B4VY (Pbam), r2SCAN cell and atomic positions, with b > a > c by LAK => ballistic-limit conductance per cross-sectional area, current crossing the (001) plane 0.212 ×10¹⁵ S/m², ballistic-limit conductance per cross-sectional area, current crossing the (100) plane 0.126 ×10¹⁵ S/m², ballistic-limit conductance per cross-sectional area, current crossing the (010) plane 0.178 ×10¹⁵ S/m², ballistic-limit conductance per cross-sectional area, current crossing the (110) plane 0.142 ×10¹⁵ S/m², ballistic-limit conductance per cross-sectional area, current crossing the (101) plane 0.196 ×10¹⁵ S/m², ballistic-limit conductance per cross-sectional area, current crossing the (011) plane 0.211 ×10¹⁵ S/m²
bare Cu(111), reaction [C4H9S]* + Ru(tmm)(CO)3 → [C4H9S]Ru(tmm)(CO)2* + CO (Ru(tmm)(CO)3 = tricarbonyl(trimethylenemethane)ruthenium) at a full inhibitor layer of butanethiol (bound by BuSH → C4H9S* + ½ H2; 6.1 per nm²), less one molecule per cell,, 1.48 nm² cell, gas at 10 Pa by transition-state theory on r2SCAN+rVV10 (remark: not checked against measurements; a higher saddle may lie on the way; from a constrained structure, not a true saddle; with estimated vibrations) => log10 of the site-normalized net reaction rate in s⁻¹ at 150 °C, with competing channels neglected -28.7, log10 of the site-normalized net reaction rate in s⁻¹ at 250 °C, with competing channels neglected -23.3, log10 of the site-normalized net reaction rate in s⁻¹ at 350 °C, with competing channels neglected -19.7
otherwise unpassivated Si(001)-(2×1), reaction AsH2* → AsH* + H* (decomposition of an adsorbed fragment; the group's H moves to a surface Si atom that is two bonds from its site, and its As atom bonds to a surface Si atom that is two bonds from its site) at the two atoms of one dimer (Si-AsH2 and Si-H), 2.36 nm² surface cell by HSE06-D3(BJ)//r2SCAN+rVV10 (remark: not checked against measurements; a bare dimer is flat rather than buckled in some state) => reaction energy for forming the product at the most favorable site found -0.82 eV
non-polar orthorhombic (Pbcn) HfO2 with Lu on 6.25% of the cation sites and Ta on 6.25% of the cation sites, stress-free, one quasi-random Hf28Lu2Ta2O64 cell by r2SCAN+rVV10 => effective CN of O 2.9, average first-shell bond length of O 2.077 Å
gas-phase dissociative electron attachment e⁻ + AlHEt2 → AlEt2⁻ + H by PBE0-D3(BJ)//ωB97X-D3(BJ) (remark: not checked against measurements) => thermodynamic threshold (T = 0 K) 2.51 eV
reaction SiHCH3* → CH3* + SiH* on Ni-terminated δ-Ni2Si(100) (axes b < a < c) by rev-vdW-DF2 => breaking C-Si bond distance at the TS 2.71 Å, rigid-slab imaginary frequency at the first-order saddle point, given as a positive number 92 cm-1, transition-state net Bader charge of the adsorbate 0.26 e, ΔE_ZPE‡ for the forward reaction -0.06 eV
all-amorphous Al2O3-on-In3GaZn2O8 stack, Al atom (bonded to 4 O at 1.77 to 1.91 Å and 1 N at 1.99 Å; bonded to the added N; 5.1 Å into the amorphous Al2O3 from the interface) at an O vacancy with added N (charge -1; 5.3 Å into the amorphous Al2O3 from the interface) in a stack by HSE06 ΔSCF (remark: atoms' shifts narrowly missed their lab check; one small model of the interface; the frozen core made Al's shifts 12% off in test molecules) => Al 2p chemical shift relative to the same atom in the absence of the defect -0.96 eV
bare TiN(100), reaction C5H4N* + H2O → pyridine + OH* at a full inhibitor layer of pyridine (bound by pyridine → C5H4N* + ½ H2; 4.5 per nm²), 1.78 nm² cell by r2SCAN+rVV10 => dTS(H–C) of the bond formed in the reaction 1.47 Å, O–H separation at the saddle point for the bond that breaks 1.17 Å, C–Ti separation at the saddle point for the bond that breaks 2.70 Å, N–Ti separation at the saddle point for the bond that breaks 2.21 Å, lower limit of the transition-state imaginary frequency 816 cm-1, zero-point energy correction to the transition-state energy relative to the separated reactants -0.01 eV
Si2N2O (Cmc21), N on O's site next to interstitial H, charge +1, spin 1/2, about Cs symmetry by DD-PBE0 on HSE06 geometries => net spin magnetization summed over all H sites 0.03 electrons, net spin magnetization summed over all N sites 0.98 electrons, net spin magnetization summed over all O sites 0.02 electrons, net spin magnetization summed over all Si sites -0.03 electrons
a-WO3 with 4.1 OH/nm² (W native oxide model), full inhibitor layer of acetylacetone (enol) (bound by Hacac → C5H7O2* + H*), 1.46 nm² supercell, coverage of 0.7 molecules/nm² by r2SCAN+rVV10 (remark: one more molecule would fit; one patch of a glass that a learned potential made; this layer may not form) => highest occupied level of the slab relative to vacuum -6.72 eV, conduction band minimum of the slab relative to vacuum -4.47 eV
aqueous cleavage of the Al-O bond of Al(OH)2(H2O)-OSi(OH)3 (a cluster model of a silicate of Al) by acid hydrolysis with H3O⁺, reactants plus 3 explicit H2O, etchant conc. 1 M, hydrolysis route by B3LYP-D4/C-PCM (remark: this method missed its lab check; the metal has fewer neighbors than in many solids, so may react far more easily than its film; the metal may hold too few waters; ωB97M-V's barriers on metals are below measured ones; forms with a further bridge, which can be much lower, were left out) => Gibbs free energy rise ΔG (25 °C, between the two barrier-defining points of ωB97M-V) 41.3 kJ mol⁻¹
O2 molecule at an interstitial site in amorphous InGaZnO with an In:Ga:Zn ratio of 3:1:2, adjacent to a void, where the charge 0 state is a triplet O2 molecule with no metal bound to either O by HSE06 (remark: a learned potential made the glass; not checked against measurements, and a related check on crystals missed; one site in one model; includes a lasting rearrangement of the glass) => (0/-2) defect level below the bottom of the conduction band 0.23 eV, (-1/-2) defect level below the bottom of the conduction band 0.55 eV
amorphous In-Ga-Zn-O (In:Ga:Zn = 1:3:2), In atom (bonded to 5 O; 2.98 Å from the defect) at interstitial H (charge +1; as a hydroxyl; nearest metals Ga at 2.4 Å, Zn at 2.5 Å, Ga at 2.9 Å, In at 3.0 Å and In at 3.0 Å) by r2SCAN (remark: not checked against measurements; a learned potential made the glass; without the cell's charged background, about 0.2 eV higher per unit of positive charge; with the core hole its sign may differ) => initial-state indium 1s core-electron binding energy minus its mean value in the film without defects 0.09 eV, defect-induced initial-state shift in the In 1s binding energy of the same atom 0.58 eV
Be–Nb pair (neutral atoms, isolated), positive sign corresponds to δ+ on Nb, lowest electronic state obtained by scalar-relativistic r2SCAN => dipole at 1.4 Å internuclear separation 2.28 D, dipole at 1.5 Å internuclear separation 2.52 D, dipole at 1.6 Å internuclear separation 3.12 D, dipole at 1.8 Å internuclear separation 3.07 D, dipole at 2 Å internuclear separation 2.47 D, dipole at 2.2 Å internuclear separation 1.84 D
Cl–Ga pair (neutral atoms, isolated), lowest potential curve found, separated-atom asymptote set to zero by scalar-relativistic CCSD(T) (remark: not checked against measurements) => interaction energy ΔE_int at 0.5 Å 1030.3 eV, interaction energy ΔE_int at 0.6 Å 562.3 eV, interaction energy ΔE_int at 0.7 Å 316.0 eV, interaction energy ΔE_int at 0.8 Å 189.6 eV, interaction energy ΔE_int at 0.9 Å 119.9 eV, interaction energy ΔE_int at 1 Å 77.93 eV
gaseous CoCl2(C2H4) by ωB97M(2)//PBE0-D3(BJ) => energy of the broken-symmetry doublet relative to the quartet 35.5 kJ mol⁻¹